First-principles data

Compound, Space group, System, Theory, Remark, Result
hydroxylated anatase TiO2(001) at a terminal OH coverage of 4.7 nm⁻², -, "C atom (bonded to 3 H and Al; one of 2 alike) of intact adsorbed AlMe2Cl, adsorption density 0.78 nm⁻²", PBEsol ΔSCF on r²SCAN+rVV10 geometries, "its lab check passed, but had no case like this; the real surface's full reconstruction is left out; at best metastable, as a reacted form is lower", "C 1s core ionization energy (relative to the vacuum level of the surface with no adsorbate, calibrated using one experimental peak) 288.45 eV"
amorphous SiO2 surface with 4.1 OH groups per square nanometer, -, "reaction (O)2GaMe* + H2O → (O)2Ga(OH)* + CH4 (co-reactant's ligand exchange; following O-H* + GaMe3 → O-GaMe2* + CH4 and then O-H* + O-GaMe2* → (O)2GaMe* + CH4; the grafted Ga is bonded to two O of the surface), lateral cell size 1.45 nm²", HSE06-D3(BJ)//r²SCAN+rVV10 with a ωB97M-V cluster correction, r2SCAN+rVV10 missed its lab check on barriers; one patch of a glass that a learned potential made, E(TS) − E(adsorbed reactants) 1.90 eV; TS energy relative to isolated reactants 0.88 eV; E(TS) − E(adsorbed products) 1.55 eV
ferroelectric o-phase (Pca21) ZrO2 (001) layer between two grounded Ti-terminated TiN (111) contacts, -, "8 cation planes thick, rock-salt TiN strained to fit the film, abrupt single-domain model, polarization counted from cubic fluorite, with 1 O removed for each outermost cation at its top interface, polarized toward the top interface", r²SCAN+rVV10, not checked against measurements; the film became distorted at an interface; includes any change in the interface's reconstruction, "formation energy of the O-deficient interface from the stoichiometric one, referenced to O2 at 0 K without correction 5.56 eV per O removed"
monoclinic ZrO2, P21/c, "Ta–Sr defect pair (TaZr–SrZr), lowest-energy structure taken separately for each charge", HSE06, not checked against measurements, "minimum eigenvalue of the elastic dipole tensor P(q = -1), electron chemical potential at the VBM (positive for a defect that expands the host) 6.1 eV; middle of the three eigenvalues of the elastic dipole P, charge state q = -1, Fermi level pinned at the VBM, P > 0 for expansion 11.5 eV; highest principal component of the elastic dipole tensor, P_max (charge state -1, Fermi level at the valence band maximum, positive for expansion of the host) 17.1 eV"
monoclinic HfO2, P21/c, "Y–Sn defect pair (YHf–SnHf), charge 0, spin 1/2, about C1 symmetry, nucleus: Hf with 7 O at 2.03 to 2.20 Å, 2.2 Å from the atom with the most spin", DD-PBE0 on HSE06 geometries, the isotropic part lacks core polarization, isotropic hyperfine coupling constant of ¹⁷⁷Hf -9.98 MHz; ¹⁷⁷Hf anisotropic hyperfine parameter b (A∥ = a + 2b) -0.49 MHz
"Ir(CH2CCH2) adsorbed on an IrSi(011) slab (axes b < a < c), Si-terminated and precovered with 16.5 Si per nm²", -, lateral cell area: 1.57 nm², r²SCAN+rVV10//rev-vdW-DF2, the same calculation in rev-vdW-DF2 missed its lab check on clean surfaces; the surface itself rearranges, formation energy E_f with respect to solid iridium and gaseous CH4 and H2 2.58 eV; ΔE_ads relative to the clean surface (positive = weaker adsorption) -1.10 eV
"EtSH adsorbed on 4H-SiC(000-1), with one H on each top C atom", -, "molecular adsorption, coverage 1.02 nm⁻²", RPBE-D3//r²SCAN+rVV10, not checked against measurements, adsorbate binding energy E_b (more negative = stronger binding) -0.37 eV
beta-Ga2O3, C2/m, "Zn–S defect pair (ZnGa–SO), charge +3, on the Ga site with 6 O at 1.94 to 2.08 Å and the O site with 4 Ga at 1.87 to 2.07 Å, atom: S with 2 O at 1.59 Å, 1 Zn at 2.31 Å and 1 Ga at 2.45 Å, part of the defect", HSE06 ΔSCF on r²SCAN geometries, "such values missed their lab check, which had only other elements", S 2p binding energy minus that of sulfur substituting for oxygen in charge state 0 5.85 eV